DFT results

We ran ωB97M-V/C-PCM//B3LYP-D4 on the splitting of the silicon model compound SiH(SiH3)2-SiH3 at the Si-Si bond by the OH⁻ anion in water (2 extra explicit H2O, [etchant] = 1 M, associative pathway) (remark: this method missed its lab check; the change with temperature is unreliable) and found that its log10 k (Eyring, per bond, k in s⁻¹, 80 °C, 1 M etchant) is 6.1.

When a Mg vacancy paired with O-site F (V_Mg–F_O) in rocksalt MgO (charge +1, spin 1, about Cs symmetry, nucleus: F with 5 Mg at 2.08 to 2.20 Å, part of the defect, 4.32 Å from the atom with the most spin) is calculated with r2SCAN on HSE06 geometries (remark: HSE06, which gave the structure, may spread the hole too far), the integrated spin magnetization in the atom's Voronoi volume is -0.001 electrons.

When an O atom (bonded to 1 Ga and 3 Zn at 1.90 to 2.05 Å) in amorphous Ga-Zn-O with Ga:Zn = 1:5 (quenched sample no. 5, free of defects) is calculated with r2SCAN with semicore states (remark: such values missed their lab check; a learned potential made the glass), the NQCC C_Q for ¹⁷O is -1.66 MHz.

We ran PBEsol on the band of the bend of OH bonded to Hf and Si (mixed with the Si-O stretch of OH bonded to Si; bend of OH bonded to Si; 2 modes per cell) at the reacting site before the step Hf-O-H* + SiH3(NiPr2) → Hf-O-SiH3* + HNiPr2 (earlier: HfCl4 binds at O-H and loses Cl as HCl, then H2O replaces the grafted group's Cl with OH, releasing HCl (three times)) on (101)-oriented alpha-cristobalite SiO2 with 4.9 Q3 Si-OH surface sites per nm² (cell area 1.6 nm²) (remark: such values missed their lab check in r2SCAN+rVV10) and found that its harmonic band position averaged over modes with intensities as weights is 973 1/cm.

We ran DD-PBE0 on HSE06 geometries on Hf-site Ti paired with O-site S (Ti_Hf–S_O) in monoclinic HfO2 (No. 14) (charge +1, spin 1/2, on the O site with 3 Hf at a mean 2.08 Å, about C1 symmetry, nucleus: O with 2 Hf at 2.06 to 2.09 Å, 1 Ti at 2.19 Å and 1 S at 2.27 Å, 2.27 Å from the atom with the most spin) (remark: this charge is never the stable one) and found that its a_iso(¹⁷O) is -60.3 MHz, its A_dip(¹⁷O) (A∥ = A_iso + 2A_dip) is -51.4 MHz, its e²qQ/h for ¹⁷O is -3.96 MHz and its integrated spin magnetization in the atom's Voronoi volume is 0.309 electrons.

When H at an interstitial site in amorphous In-Si-Zn oxide (In:Si:Zn = 3:1:2 at. ratio) is calculated with HSE06 (relaxed in HSE06) (remark: a learned potential made the glass; not checked against measurements; the RPA puts such levels lower in energy; some of its traps are shallow in r2SCAN, and may ionise in a larger cell), the standard deviation over samples of the +1/-1 occupancy level, each charge at its most stable site is 0.18 eV.

When the reaction HCOOH* → HCO* + OH* on Mo(110) precovered with 1.1 PhMe per nm² (surface cell area 1.75 nm²) is calculated with harmonic transition-state theory on RPBE//rev-vdW-DF2, the log10 k_fwd (s⁻¹) at 200 °C is 10.1, the log10 k_fwd (s⁻¹) at 300 °C is 10.7, the log10 k_fwd (s⁻¹) at 400 °C is 11.1 and the log₁₀(k_−1/s⁻¹), reverse step, per site with θ = 1 for each reacting adsorbate, T = 300 °C is -2.3.

When interstitially incorporated Ni in amorphous Ta3N5 (charge state 0, averaged over the lowest-energy site in each cell) is calculated with r2SCAN (remark: this method missed its lab check; a learned potential made the glass; charge or spin leaves the guest in some cells; an electronic state is unsure), the shortest Ni–X distance (X = any atom) is 1.94 Å.

We ran r2SCAN on an O vacancy near the interface of SiO2 on the polar faces of GaN (3.0 Å into the amorphous SiO2 from interface 1, the Ga face, (0001), of GaN against SiO2, total charge 0, reaction: among the atoms of Si-Si + a free H atom, a step that breaks Ga-O and forms Si-H) (remark: one path at one site in one model; a more direct path may be much lower; the start was held apart, and is no minimum; a doubtful saddle; no saddle lies above both ends; not checked against measurements) and found that its activation energy of the forward reaction is 0.00 eV.

We ran r2SCAN on HSE06 geometries on Ge-site Mn (Mn_Ge) in rutile GeO2 (charge -1, spin 2, about D2h symmetry, nucleus: O with 3 Ge at 1.84 to 1.90 Å, 4.4 Å from the atom with the most spin, mean of 2 alike) (remark: in a test radical the isotropic part was over 25% off the all-electron value) and found that its a_iso(¹⁷O) is -4.97 MHz and its A_dip(¹⁷O) (A∥ = A_iso + 2A_dip) is -0.22 MHz.

We ran r2SCAN+rVV10 on a C atom (in a molecule with no bond to the surface; bonded to 2 H, C and Ru; one of 2 alike) of intact adsorbed tricarbonyl(2,3-dimethylbutadiene)ruthenium on a-Al2O3 with OH coverage of 7.2 nm⁻² (at a coverage of 0.90/nm²) (remark: one small patch, and a learned potential made the glass; the surface is metastable, as it has a lower form) and found that its length of the shortest carbon–hydrogen bond is 1.08 Å, its d_max(C–H) is 1.09 Å, its C-C bond distance is 1.44 Å, its internuclear distance of the carbon-ruthenium bond is 2.21 Å and its height z (z = 0 at the top heavy atom of the adsorbate-free surface) is 0.8 Å.

When substitutional Zn paired with substitutional Se (Zn_Si–Se_Si) in diamond cubic Si (No. 227) (charge +1, spin 1/2, about Cs symmetry, nucleus: Se with 3 Si at 2.44 to 2.45 Å and 1 Zn at 2.62 Å, part of the defect, 3.99 Å from the atom with the most spin) is calculated with HSE06 (remark: probably depends on the cell's size; the isotropic part lacks core polarization; in a test radical the isotropic part was over 25% off the all-electron value), the ⁷⁷Se isotropic hyperfine constant a_iso is -14.8 MHz and the ⁷⁷Se dipolar hyperfine constant T (A∥ = A_iso + 2T) is 2.89 MHz.

We ran r2SCAN on the P6₃mc phase of AlN with 1.39% of its nitrogen atoms replaced by tellurium (6.7×10²⁰ cm⁻³) (periodic array of neutral dopants, at the undoped r2SCAN lattice, site symmetry m) (remark: not checked against measurements) and found that its mean nearest-neighbour distance of tellurium is 2.433 Å, its shortest bond length around Te is 2.403 Å, its longest Te nearest-neighbor bond length is 2.467 Å, its magnitude of the Te off-centring from the lattice site is 0.13 Å, its total magnetic moment per dopant is 1 Bohr magnetons and its average first-shell distance around the replaced atom in the undoped lattice is 1.891 Å.

When the band of the N-C stretch of CH3 bonded to N (mixed with the N-C stretch of CH2 bonded to C and N; the higher in wavenumber of 2 such; one mode per cell) at the reacting site after the step Hf(NEtMe)4 → Hf(NEtMe)3* + NEtMe* on Si3N4(0001) (β phase, clean surface) (cell area 1.5 nm²) is calculated with PBEsol (remark: the product may have lower forms), the average length of the stretching bonds is 1.451 Å.

When an O atom (neighbours In at 2.10 Å (which has 5 O), In at 2.20 Å (5 O), In at 2.22 Å (6 O), In at 2.23 Å (6 O)) in non-crystalline In2O3 (pristine, quenched model 7, 1 eV broadening, energies calibrated against the measured ZnO peak) is calculated with r2SCAN with a full core hole (remark: such values missed their lab check; a learned potential made the glass), the rising-edge energy at 0.25 Mb in the O K-edge absorption spectrum is 531.45 eV, the O K-edge XAS centroid (528–548 eV) is 538.35 eV, the O K-edge XANES peak energy (peak 1 of 4) is 533.2 eV, the energy of the 2nd of 4 maxima in the oxygen K-edge X-ray absorption spectrum is 537.1 eV, the E_peak (O K-edge absorption, peak 3 of 4) is 540.9 eV and the X-ray absorption peak energy Ep (O K edge, 4th of 4 peaks) is 543.4 eV.

We ran LAK on r2SCAN geometries on an In atom (bonded to 5 O at 2.05 to 2.23 Å) in non-crystalline In–Ga–Zn oxide with [In]:[Ga]:[Zn] = 4:1:1 (quenched sample no. 7, free of defects) (remark: such values missed their lab check, which had only other elements; a learned potential made the glass) and found that its ¹¹⁵In quadrupole coupling C_Q (eQV_zz/h) is 294 MHz.